Calculated properties

## MgBiS2Br (C2/m), (100) surface, 6.3 Å film
HSE06 results
electron affinity: 3.8 eV

## K2Li2SnTe4 (Fmm2), (110) surface, 8.6 Å film
PBEsol results
electron affinity: 4.1 eV

## Re2 S1 Se1 Te2 (P-1, No. 2), two-dimensional crystal, 2 layers thick
HSE06+D3(BJ) results
electron affinity: 3.9 eV

## I1 Mg1 Sb1 Se2(1 0 0) surface (C2/m, No. 12), 19.8 Å thick film
PBEsol results
electron affinity: 4.5 eV

## O1 Sb1 Se1 (C2, No. 5), two-dimensional crystal, 1 monolayer
HLE17 results
electron affinity: 4.6 eV

## Al1 Cs1 Te2(1 0 0) surface (I4/mcm, No. 140), 9.0 Å thick film
r2SCAN results
electron affinity: 2.7 eV

## Ac1 F6 Ga1(11-20) surface (R-3m, No. 166), 3.6 Å thick film
HSE06 results
electron affinity: 2.4 eV

## Li2 O1(0 0 1) surface (Pnma, No. 62), 5.8 Å thick film
r2SCAN results
electron affinity: 0.9 eV

## Ca1 O3 Zr1(11-20) surface (R3c, No. 161), 8.4 Å thick film
HSE06 results
electron affinity: 1.8 eV

## Br1 Cr1 Se1 (P3m1, No. 156), two-dimensional crystal, 2 layers thick
HSE06 results
remark: doubtful
electron affinity: 3.9 eV

## Br1 H1 S1 Tl2(1 0 0) surface (P21/m, No. 11), 18.0 Å thick film
PBEsol results
electron affinity: 3.1 eV

## Br3 In1 Sn1(11-20) surface (R-3, No. 148), 7.8 Å thick film
HSE06 results
electron affinity: 3.2 eV